Computed values

Compound & Case & Functional & Remark & Initial-state Zn 1s binding-energy shift (relative to its element's mean in the defect-free film) [eV] & Initial-state Zn 1s binding-energy shift (relative to the same atom without the defect) [eV] \\
\hline
amorphous indium gallium zinc oxide with an atomic ratio of In:Ga:Zn = 5:1:6 & Zn atom (bonded to 5 O; 3.96 Å from the defect) at an O vacancy (charge +2; the missing O was bonded to 2 In and 2 Zn; nearest metals In at 2.2 Å, Zn at 2.5 Å, Zn at 2.5 Å, Zn at 2.9 Å and Zn at 3.2 Å) & r²SCAN & not checked against measurements; a learned potential made the glass; includes a lasting rearrangement of the glass; without the cell's charged background, about 0.2 eV higher per unit of positive charge; with the core hole its sign may differ & -0.87 & -0.18 \\
a-Ga-Zn-O (cation ratio Ga:Zn = 1:5) & Zn atom (neighbours O at 1.88, 1.89 and 1.94 Å; nearest metal Zn at 2.80 Å; 2.35 Å from the defect) at an O vacancy (charge +2; the missing O was bonded to 1 Ga and 3 Zn; nearest metals Zn at 1.8 Å, Zn at 2.1 Å, Zn at 2.3 Å, Ga at 2.5 Å and Zn at 3.2 Å) & r²SCAN & not checked against measurements; a learned potential made the glass; without the cell's charged background, about 0.2 eV higher per unit of positive charge; with the core hole its sign may differ & 1.16 & 1.14 \\
a-Ga-Zn-O (cation ratio Ga:Zn = 2:1) & Zn atom (bonded to 4 O; 3.40 Å from the defect) at interstitial H (charge -1; as H on metal; nearest metals Ga at 1.6 Å, Zn at 1.8 Å, Ga at 3.0 Å, Ga at 3.1 Å and Ga at 3.2 Å) & r²SCAN & not checked against measurements; a learned potential made the glass; usually not the lowest form at this charge; includes a lasting rearrangement of the glass; without the cell's charged background, about 0.2 eV higher per unit of positive charge; with the core hole its sign may differ & 0.14 & 0.41 \\
amorphous indium gallium zinc oxide with an atomic ratio of In:Ga:Zn = 1:1:4 & Zn atom (bonded to 4 O; 2.81 Å from the defect) at an O vacancy holding one H (charge +1; as H on metal; the missing O was bonded to 1 Ga and 2 Zn; nearest metals Ga at 1.8 Å, Zn at 2.1 Å, Zn at 2.8 Å, Zn at 3.2 Å and Zn at 3.3 Å) & r²SCAN & not checked against measurements; a learned potential made the glass; without the cell's charged background, about 0.2 eV higher per unit of positive charge; with the core hole its sign may differ & 0.61 & 0.49 \\
amorphous In-Ga-Zn oxide (In:Ga:Zn = 1:1:2) & Zn atom (bonded to 4 O and 1 H; to 4 O without the defect; 2.08 Å from the defect) at an O vacancy with one H 3.7 Å away (charge -1; as H on metal; the missing O was bonded to 2 Ga and 1 Zn; the metals nearest to the vacant site are Zn at 1.4 Å, In at 1.9 Å, Zn at 2.3 Å, Ga at 3.0 Å and Zn at 3.3 Å) & r²SCAN & not checked against measurements; a learned potential made the glass; metals trap two of the electrons, and in HSE06 such forms are almost never as stable as charge +1; without the cell's charged background, about 0.2 eV higher per unit of positive charge; with the core hole its sign may differ & 0.23 & 0.19 \\
a-In-Zn-O (cation ratio In:Zn = 1:5) & Zn atom (bonded to 4 O; 2.75 Å from the defect) at an O vacancy (charge +2; the missing O was bonded to 1 In and 3 Zn; nearest metals Zn at 2.4 Å, Zn at 2.5 Å, Zn at 2.7 Å, Zn at 3.1 Å and In at 3.1 Å) & r²SCAN & not checked against measurements; a learned potential made the glass; includes a lasting rearrangement of the glass; without the cell's charged background, about 0.2 eV higher per unit of positive charge; with the core hole its sign may differ & 0.53 & 0.44 \\
amorphous indium gallium zinc oxide with an atomic ratio of In:Ga:Zn = 1:3:6 & Zn atom (bonded to 4 O; 3.93 Å from the defect) at interstitial H (charge -1; as H on metal; nearest metals Zn at 1.6 Å, Zn at 1.7 Å, Zn at 2.8 Å, Zn at 2.8 Å and Ga at 2.9 Å) & r²SCAN & not checked against measurements; a learned potential made the glass; usually not the lowest form at this charge; includes a lasting rearrangement of the glass; without the cell's charged background, about 0.2 eV higher per unit of positive charge; with the core hole its sign may differ & -0.16 & -0.17 \\
amorphous In-Ga-Zn oxide (In:Ga:Zn = 2:1:1) & Zn atom (bonded to 4 O; 2.89 Å from the defect) at interstitial H (charge +1; as a hydroxyl; nearest metals Zn at 2.5 Å, In at 2.6 Å, Zn at 2.7 Å, Ga at 2.9 Å and Zn at 2.9 Å) & r²SCAN & not checked against measurements; a learned potential made the glass; includes a lasting rearrangement of the glass; without the cell's charged background, about 0.2 eV higher per unit of positive charge; with the core hole its sign may differ & -0.11 & 0.03 \\
a-In-Zn-O (cation ratio In:Zn = 5:1) & Zn atom (bonded to 5 O; 3.15 Å from the defect) at an O vacancy (charge 0; the missing O was bonded to 2 In and 1 Zn; nearest metals In at 1.2 Å, In at 2.1 Å, Zn at 2.2 Å, Zn at 3.1 Å and In at 3.4 Å) & r²SCAN & not checked against measurements; a learned potential made the glass; with the core hole its sign may differ & -0.18 & 0.01 \\
amorphous indium gallium zinc oxide with an atomic ratio of In:Ga:Zn = 3:1:2 & Zn atom (bonded to 4 O; 3.24 Å from the defect) at interstitial H (charge +1; as a hydroxyl; nearest metals Zn at 2.4 Å, In at 2.5 Å, Zn at 2.7 Å, In at 2.8 Å and Ga at 2.8 Å) & r²SCAN & not checked against measurements; a learned potential made the glass; without the cell's charged background, about 0.2 eV higher per unit of positive charge; with the core hole its sign may differ & 0.39 & 0.04 \\
a-Ga-Zn-O (cation ratio Ga:Zn = 1:1) & Zn atom (bonded to 4 O; 3.66 Å from the defect) at an O vacancy holding one H (charge +1; as H on metal; the missing O was bonded to 1 Ga and 3 Zn; nearest metals Ga at 1.9 Å, Zn at 2.1 Å, Zn at 2.7 Å, Ga at 2.8 Å and Zn at 3.1 Å) & r²SCAN & not checked against measurements; a learned potential made the glass; without the cell's charged background, about 0.2 eV higher per unit of positive charge; with the core hole its sign may differ & -0.16 & -0.11 \\
a-In-Zn-O (cation ratio In:Zn = 1:1) & Zn atom (bonded to 4 O; 3.82 Å from the defect) at an O vacancy with one H 2.3 Å away (charge -1; as H on metal; the missing O was bonded to 1 In and 3 Zn; the metals nearest to the vacant site are In at 1.9 Å, Zn at 2.0 Å, Zn at 2.2 Å, Zn at 2.2 Å and In at 3.0 Å) & r²SCAN & not checked against measurements; a learned potential made the glass; it may ionize in a larger cell; metals trap two of the electrons, and in HSE06 such forms are almost never as stable as charge +1; without the cell's charged background, about 0.2 eV higher per unit of positive charge; with the core hole its sign may differ & -0.42 & 0.00 \\